DFT results

the aqueous cleavage of the P-O bond of [PH(O)2-OPH(O)2]²⁻ by water (associative mechanism, in pure water, 3 extra water molecules treated explicitly) was studied in B3LYP-D4/C-PCM (remark: this method missed its lab check; continuum solvation is poor at so high a charge), where its free-energy increase ΔG at 25 °C between the two states identified by ωB97M-V as setting the barrier equals 135.5 kJ mol⁻¹.
aqueous acid attack by H3O⁺ on cluster-modeled Y2O3 (Y(OH)F(H2O)-OY(OH)2(H2O)) with hydrolytic Y-O bond rupture (extra explicit H2O: 3, etchant: 1 mol/L, reaction type: hydrolysis) was studied in B3LYP-D4/C-PCM (remark: this method missed its lab check; the metal has fewer neighbors than in many solids, so may react far more easily than its film; the metal may hold too few waters; ωB97M-V's barriers on metals are below measured ones; forms with a further bridge, which can be much lower, were left out), where its free-energy increase ΔG at 25 °C between the two states identified by ωB97M-V as setting the barrier equals 46.8 kJ mol⁻¹.
the aqueous cleavage of the Si-N bond of Si(OH)3-NHBH2 (a cluster model of SiBN) by HF (3 further explicit waters, etchant at 1 mol/L, associative path) was studied in B3LYP-D4/C-PCM (remark: this method missed its lab check; ωB97M-V's Si-N barriers are far below those from measured etch rates), where its free-energy increase ΔG at 25 °C between the two states identified by ωB97M-V as setting the barrier equals 81.6 kJ mol⁻¹.
Within B3LYP-D4/C-PCM, the Si–O bond-breaking reaction in the etching of SiO2 by aqueous OH⁻ with N(CH3)4⁺, modeled by the Si(OH)3-OSiH3 cluster (3 additional explicit water molecules, 1 M preassociated etchant, associative pathway) (remark: this method missed its lab check) is found to have a free-energy increase ΔG at 25 °C between the two states identified by ωB97M-V as setting the barrier of 69.9 kJ mol⁻¹.
aqueous Si-O scission with H3PO4 as the etching species (SiF3-OSiH3 cluster for SiO2) (3 extra explicit H2O, [etchant] = 1 M, associative pathway) was studied in B3LYP-D4/C-PCM (remark: this method missed its lab check), where its free-energy increase ΔG at 25 °C between the two states identified by ωB97M-V as setting the barrier equals 52.4 kJ mol⁻¹.
the aqueous cleavage of the Si-C bond of Si(OH)3-CH2SiH3 (a cluster model of SiC or SiCO) by acid hydrolysis with H3O⁺ (4 further explicit waters, etchant at 1 mol/L, direct path with no adduct) was studied in B3LYP-D4/C-PCM (remark: this method missed its lab check; probably too high, as the hydronium must stay beside the bond), where its free-energy increase ΔG at 25 °C between the two states identified by ωB97M-V as setting the barrier equals 156.8 kJ mol⁻¹.
Within B3LYP-D4/C-PCM, the breaking of the silicon-silicon bond in Si(OH)F2-SiH3 (a molecular model of silicon) by the HF2⁻ ion in water (3 extra explicit H2O, [etchant] = 1 M, associative pathway) (remark: this method missed its lab check) is found to have a free-energy increase ΔG at 25 °C between the two states identified by ωB97M-V as setting the barrier of 72.8 kJ mol⁻¹.
Within B3LYP-D4/C-PCM, Si–O bond scission by HF2⁻(aq) in the As-doped oxide cluster model Si(OH)3-OAs(OH)2 (3 extra explicit H2O, [etchant] = 1 M, associative pathway) (remark: this method missed its lab check) is found to have a free-energy increase ΔG at 25 °C between the two states identified by ωB97M-V as setting the barrier of 49.1 kJ mol⁻¹.
Within B3LYP-D4/C-PCM, the aqueous cleavage of the Si-N bond of Si(OH)-NH at a corner of the cage Si4(NH)6, whose other corners bear H (a cluster model of silicon nitride) by HF2⁻ (3 further explicit waters, etchant at 1 mol/L, direct path with no adduct) (remark: this method missed its lab check; ωB97M-V's Si-N barriers are far below those from measured etch rates) is found to have a free-energy increase ΔG at 25 °C between the two states identified by ωB97M-V as setting the barrier of 19.1 kJ mol⁻¹.
the reaction in water of the OH⁻ anion with the silicon nitride model compound SiF3-NHSi(OH)3 to break the Si–N bond (3 extra explicit H2O, [etchant] = 1 M, associative pathway) was studied in B3LYP-D4/C-PCM (remark: this method missed its lab check; ωB97M-V's Si-N barriers are far below those from measured etch rates), where its free-energy increase ΔG at 25 °C between the two states identified by ωB97M-V as setting the barrier equals 71.8 kJ mol⁻¹.
Within B3LYP-D4/C-PCM, aqueous Si-Sn scission with HF as the etching species (Si(OH)3-SnH3 cluster for SiGeSn) (3 extra explicit H2O, [etchant] = 1 M, associative pathway) (remark: this method missed its lab check) is found to have a free-energy increase ΔG at 25 °C between the two states identified by ωB97M-V as setting the barrier of 57.3 kJ mol⁻¹.
the SiF-Si + OH⁻ reaction in water (Si–Si cleavage below the dimer, H-capped Si9 cluster of Si(100)) (3 extra explicit H2O, [etchant] = 1 M, associative pathway) was studied in B3LYP-D4/C-PCM (remark: this method missed its lab check), where its free-energy increase ΔG at 25 °C between the two states identified by ωB97M-V as setting the barrier equals 44.1 kJ mol⁻¹.
the aqueous oxidation of the Si-H bond of Si(OSiH3)2(SiH3)-H (a cluster model of silicon's native oxide) by peracetic acid (3 additional explicit water molecules, 1 M etchant, stepwise oxidation) was studied in B3LYP-D4/C-PCM (remark: this method missed its lab check), where its free-energy increase ΔG at 25 °C between the two states identified by ωB97M-V as setting the barrier equals 88.2 kJ mol⁻¹.
aqueous Y-O scission with HCl as the etching species (Y(OH)F(H2O)-OY(OH)2(H2O) cluster for Y2O3) (3 additional explicit water molecules, 1 M preassociated etchant, incoming ligand binds to the metal first) was studied in B3LYP-D4/C-PCM (remark: this method missed its lab check; the metal has fewer neighbors than in many solids, so may react far more easily than its film; the metal may hold too few waters; ωB97M-V's barriers on metals are below measured ones; forms with a further bridge, which can be much lower, were left out), where its free-energy increase ΔG at 25 °C between the two states identified by ωB97M-V as setting the barrier equals 42.7 kJ mol⁻¹.
the aqueous cleavage of the Ge-O bond of Ge(OH)2F-OSiH3 (a cluster model of SiGe's oxide) by HF with H3O⁺ (3 further explicit waters, etchant at 1 mol/L, its parts already together, associative path) was studied in B3LYP-D4/C-PCM (remark: this method missed its lab check), where its free-energy increase ΔG at 25 °C between the two states identified by ωB97M-V as setting the barrier equals 35.8 kJ mol⁻¹.
Within B3LYP-D4/C-PCM, the aqueous GeCl2(OH)-OGeH3 + HF + H3O⁺ reaction (Ge–O cleavage, GeO2 cluster model) (3 additional explicit water molecules, 1 M preassociated etchant, associative pathway) (remark: this method missed its lab check) is found to have a free-energy increase ΔG at 25 °C between the two states identified by ωB97M-V as setting the barrier of 37.3 kJ mol⁻¹.